SiHCl₃* → SiCl₃* + H* on Si-terminated C54-TiSi₂(111) (8.8 preadsorbed Si/nm²), periodic surface cell of 1.36 square nanometres
functional: r2SCAN+rVV10//rev-vdW-DF2
remark: not checked against measurements
reaction energy for separately adsorbed reactants and products: -0.73 eV

amorphous InGaZnO4, O atom (neighbours Ga at 1.93 Å (which has 4 O), In at 2.16 Å (5 O), In at 2.17 Å (6 O), In at 2.34 Å (6 O); 2.5 Å from the defect) at an O vacancy (charge 0; the missing O was bonded to 3 In and 1 Ga; nearest metals In at 1.8 Å, In at 2.0 Å, In at 2.2 Å, Ga at 2.4 Å and Ga at 3.3 Å)
functional: r²SCAN
remark: such values missed their lab check; a learned potential made the glass; the sign means little, as η is near 1
¹⁷O QCC (C_Q): 3.18 MHz
η_Q: 0.97

unsupported (001) nanosheet comprising 8 cationic layers of m-Hf₀.₅Zr₀.₅O₂ (P21/c), alternating Hf/Zr layers, 2 substitution(s) of 2 F for one O per 27 Å² cell on each side
functional: r2SCAN+rVV10
remark: not checked against measurements
average bond length d_avg in cation layer 7 counted from the side where the vacuum level is higher: 2.137 Å
average bond length d_avg in cation layer 8 counted from the side where the vacuum level is higher: 2.084 Å

thermal ALD of rhodium on Rh(111) with (acetylacetonato)(1,5-cyclooctadiene)rhodium, NH₃ and H₂ pulsed in that order, doses: 10 Pa for 2 s then 100 Pa for 10 s then 100 Pa for 10 s, with 5 s purges, acac: acetylacetonate, cod: 1,5-cyclooctadiene
functional: a mean-field microkinetic model on optB88-vdW//rev-vdW-DF2 (worse than guessing on published processes)
remark: this model missed its lab check; the model has no sink for the precursor's carbon, so any that stays limits growth; self-limited growth
net Rh growth per cycle at 400 °C: 1.7 atoms/nm²

aqueous oxidation of the Si-Ge bond of SiH-Ge at a corner of a ten-atom cage cut from silicon and capped with H, as on a (111) face, with Si elsewhere (a cluster model of SiGe) by HO2⁻, stepwise oxidation mechanism, 3 additional explicit waters, etchant concentration 1 mol/L
functional: PBE0-D3(BJ)/SMD//B3LYP-D4
remark: this method missed its lab check
Gibbs free energy of the reactant complex relative to the separated reactants at 25 °C: 19.9 kJ/mol
Gibbs energy of activation Δ‡G for TS1 measured from the isolated reactants (formation of the Si-O bond, 25 °C): 38.8 kJ/mol
Gibbs free energy of the intermediate (adduct) relative to the separated reactants at 25 °C: 15.7 kJ/mol
G(TS2) − G(separated reactants) at 25 °C (TS2: Ge–O formation, Si–Ge and O–O cleavage): 54.5 kJ/mol
G(product complex) − G(separated reactants) at 25 °C: -368.4 kJ/mol

reaction RuCp2* → Ru(cyclo[CCHCHCHCH])(Cp)* + H* on Ru(0001) precovered with 10.1 H per nm², periodic surface cell of 1.59 square nanometres
functional: optB88-vdW//rev-vdW-DF2
remark: the same calculation in rev-vdW-DF2 missed its lab check on clean surfaces' barriers; the search may have missed a lower arrangement of the layer; any barrier to entering the layer is left out
transition-state energy referenced to the vapour-phase reactant: -0.68 eV

Pca2_1 HfO₂ (111) slab in vacuum (5 cation layers), polar direction c, 45 Å² surface cell with 1 F⁻ attached to the positive face and 1 O exchanged for F on the negative face
functional: one-shot HSE06 on r2SCAN+rVV10 orbitals and geometries
remark: this method missed its lab check; the k-mesh can miss a band edge
ionisation potential from the bulk valence band maximum at the positively polarised face: 8.69 eV
IE from the bulk valence band edge (P⁻ face): 8.03 eV

(0001)-oriented β-Si₃N₄ with surface concentrations of 6.0 × 10¹⁴ NH₂/cm² and 6.0 × 10¹⁴ NH/cm², surface N atom (bonded to 2 H and Si, and to Al of the adsorbate; donating an H bond to N; level with the adsorbate-free surface's top heavy atom) beside intact adsorbed AlMe2(OiPr), 0.67 nm⁻² coverage
functional: HSE06 ΔSCF on r2SCAN+rVV10 geometries
remark: its lab check passed, but had no case like this
N 1s binding energy (referenced to the vacuum level of the adsorbate-free surface, calibrated to one measured line): 402.93 eV
N 1s binding energy shift relative to the substrate peak: 2.49 eV

Ta(NMe2)5 adsorbed on α-cristobalite SiO2(101) with 4.9 single silanols per nm², coverage 0.61 per nm², reacted: TaC10H31N5 (with H from the surface, on O)
functional: RPBE-D3//r2SCAN+rVV10
remark: the same calculation in r2SCAN+rVV10 missed its lab check; other products may be lower
reactive adsorption energy E_ads vs. gas-phase adsorbate (more negative = stronger binding): -1.64 eV

the reaction MoCp(CO)2(NO)* → Mo(cyclo[CCHCHCHCH])(CO)2(NO)* + H* on Mo(110) precovered with 1.7 (Cp) per nm², 1.75 nm² cell
functional: harmonic transition-state theory on r2SCAN+rVV10//rev-vdW-DF2
remark: the same calculation in rev-vdW-DF2 missed its lab check on clean surfaces' barriers; the barrier may be too high, as the path starts above the reactants' lowest state; may be too fast, as any rise to the separated fragments isn't counted
log10(s_r) at 300 °C, with s_r the reactive sticking coefficient without blocking by the layer: 0.0

bare WC(0001), ending in W, MoCl5 adsorbed, 0.88 nm² periodic slab model
functional: optB88-vdW//r2SCAN+rVV10
remark: not checked against measurements; a lower, reacted state exists; the adsorbed molecule has a nearly broken bond
ΔE_ads for the molecularly adsorbed state (negative = stable): -5.84 eV

H/Si(001)-(2×1) (fully covered apart from the reacting sites), band of the twist of SiH2 bonded to C and Ge (mixed with the rock of CH3 bonded to Si; one mode per cell) at the reacting site after the step SiH3CH3(g) → SiH2CH3* + H* (at the two atoms of one dimer (bare Ge and bare Ge)), slab model with a cell area of 2.4 nm²
functional: rev-vdW-DF2
remark: not checked against measurements; the product may have lower forms
infrared band strength per cell for out-of-plane polarisation: 0.0 km/mol

SiC [F4̄3m], C PKA, 184-atom cell, T = 0 K, struck atom bound to 4 Si atoms, initial momentum tilted about 3° from [111] and 68° from the direction of a bonding partner, Si atom 3.2 Å forward along the recoil axis at a lateral offset of 1.6 Å
functional: r2SCAN molecular dynamics
max. KE of any other atom (E_PKA = 24.8 eV): 1.6 eV

process GeHBr(g) + e⁻ → GeH(g) + Br⁺(g) + 2e⁻
functional: CCSD(T)//ωB97X-D3(BJ)
remark: not checked against measurements
thermochemical threshold at 0 K: 15.07 eV

intermetallic Ti₂Rh [I4/mmm]
functional: RPBE
remark: not checked against measurements
electron-phonon coupling constant λ: 0.162
transport electron-phonon coupling constant λ_tr along a: 0.145
c-axis transport electron–phonon coupling constant: 0.158
Allen-Dynes logarithmic average phonon frequency: 22.6 meV

SiH₃SiH₂SiH₂* decomposition to SiH₂SiH₂* and SiH₃* over the Si-terminated (210) facet of TiSi (lattice parameters ordered b < c < a)
functional: RPBE//rev-vdW-DF2
remark: an adsorbate has partly split
activation energy (E_a) relative to the adsorbed reactant state: 0.55 eV

4H-SiC (P63mc) with In on 2.78% of the C sites (1.3×10²¹ cm⁻³), periodic array of neutral dopants, site beside 4 Si (hexagonal), at the undoped r2SCAN lattice, site symmetry 3m, no spin-orbit coupling
functional: TASK on r2SCAN geometries
remark: not checked against measurements; another form is close in energy, and other methods may prefer it
computed mean energy of the lowest majority-spin impurity band in the gap (above the valence band edge): 1.19 eV
computed bottom of the lowest majority-spin impurity band in the gap (above the valence band edge): 0.98 eV
computed top of the lowest majority-spin impurity band in the gap (above the valence band edge): 1.28 eV
lowest in-gap impurity-band filling (majority spin): 100 %
share on In of the lowest majority-spin impurity band in the gap: 33 %
share on In's neighbors of the lowest majority-spin impurity band in the gap: 27 %

NH3 adsorbed on fluorinated α-Al2O3(0001), with 5.1 terminal F and 5.1 bridging F per nm², coverage 0.73 per nm², intact
functional: r2SCAN+rVV10
remark: not checked against measurements; a bond of the surface opens
adsorption energy, defined as E(adsorbate/surface) − E(surface) − E(free adsorbate): -1.71 eV

single Cu adatom on Cu(111) with 25% of the surface-layer atoms replaced by Sn
functional: r2SCAN+rVV10
remark: the added element's arrangement is assumed
d_min(adatom–Cu) at the saddle point of the lowest-energy hopping path: 2.22 Å
vertical distance above the clean surface's outermost atom at the saddle of the minimum-barrier hop: 1.28 Å
Bader partial charge at the lowest-barrier hop's transition state: 0.08 e
abs(m_s) of the adatom from Hirshfeld partitioning, saddle point of the lowest-barrier hop: 0.00 μB

interstitial O₂ molecule in amorphous In-Ga-Zn oxide (In:Ga:Zn = 2:3:1), site beside a cavity, triplet O₂ when q = 0, no metal–O bond at either end
functional: HISS
remark: a learned potential made the glass; not checked against measurements, and a related check on crystals missed; one site in one model; includes a lasting rearrangement of the glass
(0/-) defect level below the bottom of the conduction band: 1.13 eV
(-/2-) defect level below the bottom of the conduction band: 1.08 eV

rhombohedral BaTiO₃, chromium substitutional on titanium
functional: r²SCAN
remark: this charge state isn't settled
d_NN(Cr–O) at q = +2: 1.69 Å
off-center distance of the Cr dopant, charge state +2: 0.15 Å
d_NN(Cr–O) at q = +1: 1.76 Å
off-center distance of the Cr dopant, charge state +1: 0.12 Å
d_NN(Cr–O) at q = -1: 2.01 Å
off-center distance of the Cr dopant, charge state -1: 0.10 Å

intermetallic NiAl [Pm3̄m], vacancy-assisted palladium migration, on the Al sublattice, in a pair with one Al vacancy
functional: r²SCAN
Bader atomic charge of palladium in the transition-state configuration: -1.97 e
local magnetic moment on Pd in the transition state: 0.0 μB
saddle-point relaxation volume: 2.0 Å^3
minimum Pd-Al distance at the transition state: 2.37 Å
minimum Pd-Ni distance at the transition state: 2.55 Å

polar orthorhombic (Pca21) Hf0.5Zr0.5O2 with Y on 6.25% of the cation sites and F on 3.12% of the anion sites, stress-free, one quasi-random Hf15Zr15Y2O62F2 cell, uniform polarization reversal with the polar and spacer layers swapping roles
functional: HSE06 on r2SCAN+rVV10 geometries
computed electronic band gap (at the transition state): 5.89 eV

bare anatase TiO2(101), ordered monolayer of the phosphonic acid C8H19O3P (R-PO(OH)2 → RPO3H* + H*, R = octyl, H* on a surface anion)
functional: r2SCAN+rVV10 on rev-vdW-DF2 geometries
remark: not checked against measurements; a small difference, which magnifies errors; at one density or more, protons moved, so the layer isn't quite the equation's product
reaction energy per additional molecule as coverage goes from 3.45 to 5.17 nm⁻² (negative if favourable): -2.1 eV